DFT results

Calculations on Po2Te3 (#152) with r²SCAN+rVV10 yield a D_calc of 7.51 g/cm³, an energy relative to competing phases of -13 meV atom⁻¹ and an atomization energy per atom of 2.50 eV atom⁻¹.
With Boltzmann equation in PET-MAD, on a structure that the potential relaxed and DFT didn't, we obtain for K2Ba7(O2)8 (#2) (temperature: 300) a MLIP-predicted mean relative line width of the phonon modes at 300 K from the Peierls-Boltzmann equation of 16.87 %.
With r²SCAN, we obtain for the (20-21) surface of TaNbN2 (P-6m2) a specific surface energy of 3.02 J/m2.
With r²SCAN, we obtain for ZrBe2 (P63/mmc) a ΔHf of -0.19 eV atom⁻¹.